When the etch step (*O)3SiF + HF(g) + H2O(g) → (*O)2SiF2 + *OH + H2O(g) (HF breaking the Si-O back bond, with H2O as the proton's relay) on hydroxylated α-cristobalite SiO2(101) with 4.9 single silanols per nm² (1.63 nm² cell) is calculated with HSE06-D3(BJ)//r2SCAN+rVV10 (remark: not checked against measurements; a better way to the gas may need less), the desorption energy of the gaseous product is 0.50 eV.